Calculated properties

ScBeRbSe3 [#63] by r2SCAN+rVV10 -> average atomic basin volume of rubidium from Bader analysis 27.2 Å^3, average atomic basin volume of beryllium from Bader analysis 2.5 Å^3, average atomic basin volume of scandium from Bader analysis 10.5 Å^3, average atomic basin volume of selenium from Bader analysis 36.1 Å^3
vanadium(III) phosphate [#186] by r2SCAN+U -> average atomic basin volume of vanadium from Bader analysis 10.0 Å^3, average atomic basin volume of phosphorus from Bader analysis 2.7 Å^3, average atomic basin volume of oxygen from Bader analysis 18.7 Å^3
TaMnCa2O6 [#2] by r2SCAN+U -> average atomic basin volume of calcium from Bader analysis 11.4 Å^3, average atomic basin volume of manganese from Bader analysis 7.9 Å^3, average atomic basin volume of tantalum from Bader analysis 8.8 Å^3, average atomic basin volume of oxygen from Bader analysis 12.9 Å^3
Ir4FeY2Si3 [#115] by r2SCAN -> average atomic basin volume of yttrium from Bader analysis 14.3 Å^3, average atomic basin volume of iron from Bader analysis 11.5 Å^3, average atomic basin volume of iridium from Bader analysis 23.5 Å^3, average atomic basin volume of silicon from Bader analysis 10.6 Å^3
Y2GeCl8 [#12] by r2SCAN+rVV10 -> average atomic basin volume of yttrium from Bader analysis 14.0 Å^3, average atomic basin volume of germanium from Bader analysis 16.3 Å^3, average atomic basin volume of chlorine from Bader analysis 28.5 Å^3
C15H15ClCuN3 [#36] by r2SCAN+rVV10 -> average atomic basin volume of nitrogen from Bader analysis 13.3 Å^3, average atomic basin volume of hydrogen from Bader analysis 6.3 Å^3, average atomic basin volume of copper from Bader analysis 13.0 Å^3, average atomic basin volume of carbon from Bader analysis 11.7 Å^3, average atomic basin volume of chlorine from Bader analysis 31.1 Å^3
Ni2NbTiSi4 [#99] by r2SCAN -> average atomic basin volume of titanium from Bader analysis 9.8 Å^3, average atomic basin volume of niobium from Bader analysis 13.8 Å^3, average atomic basin volume of nickel from Bader analysis 11.8 Å^3, average atomic basin volume of silicon from Bader analysis 15.3 Å^3
NpAgCsS3 [#63] by r2SCAN+rVV10 -> average atomic basin volume of cesium from Bader analysis 36.1 Å^3, average atomic basin volume of silver from Bader analysis 19.3 Å^3, average atomic basin volume of neptunium from Bader analysis 19.1 Å^3, average atomic basin volume of sulfur from Bader analysis 29.3 Å^3
C12H18O7 [#2] by r2SCAN+rVV10 -> average atomic basin volume of carbon from Bader analysis 7.4 Å^3, average atomic basin volume of hydrogen from Bader analysis 6.5 Å^3, average atomic basin volume of oxygen from Bader analysis 15.7 Å^3
Co7H4P6O24 [#2] by r2SCAN+U -> average atomic basin volume of cobalt from Bader analysis 9.7 Å^3, average atomic basin volume of hydrogen from Bader analysis 1.2 Å^3, average atomic basin volume of phosphorus from Bader analysis 2.8 Å^3, average atomic basin volume of oxygen from Bader analysis 13.8 Å^3
Cu4Pt4Mn [#139] by r2SCAN -> average atomic basin volume of manganese from Bader analysis 10.2 Å^3, average atomic basin volume of platinum from Bader analysis 17.1 Å^3, average atomic basin volume of copper from Bader analysis 10.8 Å^3
BiK3Cl6 [#14] by r2SCAN+rVV10 -> average atomic basin volume of potassium from Bader analysis 21.5 Å^3, average atomic basin volume of bismuth from Bader analysis 20.1 Å^3, average atomic basin volume of chlorine from Bader analysis 36.7 Å^3
TaRb2Br4Cl2 [#12] by r2SCAN+rVV10 -> average atomic basin volume of rubidium from Bader analysis 28.1 Å^3, average atomic basin volume of tantalum from Bader analysis 13.1 Å^3, average atomic basin volume of bromine from Bader analysis 36.0 Å^3, average atomic basin volume of chlorine from Bader analysis 30.0 Å^3
Ti5B2Te [#140] by r2SCAN -> average atomic basin volume of titanium from Bader analysis 11.4 Å^3, average atomic basin volume of boron from Bader analysis 14.3 Å^3, average atomic basin volume of tellurium from Bader analysis 29.5 Å^3
Ba3CuSi2 [Pnma] by r2SCAN -> average atomic basin volume of barium from Bader analysis 32.1 Å^3, average atomic basin volume of copper from Bader analysis 20.8 Å^3, average atomic basin volume of silicon from Bader analysis 39.4 Å^3
lithium tartrate [#9] by r2SCAN+rVV10 -> average atomic basin volume of lithium from Bader analysis 3.2 Å^3, average atomic basin volume of hydrogen from Bader analysis 3.9 Å^3, average atomic basin volume of carbon from Bader analysis 5.4 Å^3, average atomic basin volume of oxygen from Bader analysis 16.6 Å^3
HfTiFe2 [Fm-3m] by r2SCAN -> average atomic basin volume of hafnium from Bader analysis 13.1 Å^3, average atomic basin volume of titanium from Bader analysis 9.8 Å^3, average atomic basin volume of iron from Bader analysis 16.5 Å^3
ZnCo4Sc5 [#123] by r2SCAN -> average atomic basin volume of scandium from Bader analysis 11.1 Å^3, average atomic basin volume of cobalt from Bader analysis 20.8 Å^3, average atomic basin volume of zinc from Bader analysis 23.0 Å^3
NiNd2BaO5 [#71] by r2SCAN+U -> average atomic basin volume of barium from Bader analysis 24.0 Å^3, average atomic basin volume of neodymium from Bader analysis 16.3 Å^3, average atomic basin volume of nickel from Bader analysis 8.8 Å^3, average atomic basin volume of oxygen from Bader analysis 13.7 Å^3
YPd2Ag [Fm-3m] by r2SCAN -> average atomic basin volume of yttrium from Bader analysis 13.9 Å^3, average atomic basin volume of palladium from Bader analysis 20.6 Å^3, average atomic basin volume of silver from Bader analysis 18.6 Å^3
Ga2Zn2MgY [#164] by r2SCAN -> average atomic basin volume of yttrium from Bader analysis 16.2 Å^3, average atomic basin volume of magnesium from Bader analysis 6.4 Å^3, average atomic basin volume of zinc from Bader analysis 20.2 Å^3, average atomic basin volume of gallium from Bader analysis 23.7 Å^3
Zr6BBi2 [#189] by r2SCAN -> average atomic basin volume of zirconium from Bader analysis 18.5 Å^3, average atomic basin volume of boron from Bader analysis 17.7 Å^3, average atomic basin volume of bismuth from Bader analysis 32.1 Å^3
Ti2GaKO6 [#15] by r2SCAN -> average atomic basin volume of potassium from Bader analysis 19.4 Å^3, average atomic basin volume of gallium from Bader analysis 9.2 Å^3, average atomic basin volume of titanium from Bader analysis 7.9 Å^3, average atomic basin volume of oxygen from Bader analysis 17.3 Å^3
La2RhCuGe2 [P-6m2] by r2SCAN -> average atomic basin volume of lanthanum from Bader analysis 22.5 Å^3, average atomic basin volume of rhodium from Bader analysis 23.5 Å^3, average atomic basin volume of copper from Bader analysis 18.5 Å^3, average atomic basin volume of germanium from Bader analysis 23.6 Å^3
Sr4Mg3Al [P4/mmm] by r2SCAN -> average atomic basin volume of strontium from Bader analysis 24.5 Å^3, average atomic basin volume of magnesium from Bader analysis 46.0 Å^3, average atomic basin volume of aluminum from Bader analysis 45.9 Å^3
Pd3La2Ge3 [#59] by r2SCAN -> average atomic basin volume of lanthanum from Bader analysis 22.1 Å^3, average atomic basin volume of palladium from Bader analysis 20.9 Å^3, average atomic basin volume of germanium from Bader analysis 19.8 Å^3
ordered Hg0.5Cd0.5Cl [#166] by r2SCAN+rVV10 -> average atomic basin volume of mercury from Bader analysis 39.8 Å^3, average atomic basin volume of cadmium from Bader analysis 15.5 Å^3, average atomic basin volume of chlorine from Bader analysis 27.7 Å^3
Sn2PtRh2 [#36] by r2SCAN -> average atomic basin volume of rhodium from Bader analysis 17.1 Å^3, average atomic basin volume of platinum from Bader analysis 19.5 Å^3, average atomic basin volume of tin from Bader analysis 15.8 Å^3
FrCa2Ta3O10 [P4/mmm] by r2SCAN -> average atomic basin volume of francium from Bader analysis 37.3 Å^3, average atomic basin volume of calcium from Bader analysis 12.4 Å^3, average atomic basin volume of tantalum from Bader analysis 9.2 Å^3, average atomic basin volume of oxygen from Bader analysis 14.7 Å^3
Ga3RhSr [#194] by r2SCAN -> average atomic basin volume of strontium from Bader analysis 18.3 Å^3, average atomic basin volume of rhodium from Bader analysis 20.0 Å^3, average atomic basin volume of gallium from Bader analysis 20.5 Å^3
MnCuAg2O4 [#10] by r2SCAN+U -> average atomic basin volume of silver from Bader analysis 17.6 Å^3, average atomic basin volume of copper from Bader analysis 8.6 Å^3, average atomic basin volume of manganese from Bader analysis 6.9 Å^3, average atomic basin volume of oxygen from Bader analysis 11.0 Å^3
C7H5AgN2 [#14] by r2SCAN+rVV10 -> average atomic basin volume of silver from Bader analysis 25.1 Å^3, average atomic basin volume of carbon from Bader analysis 9.5 Å^3, average atomic basin volume of nitrogen from Bader analysis 13.1 Å^3, average atomic basin volume of hydrogen from Bader analysis 6.1 Å^3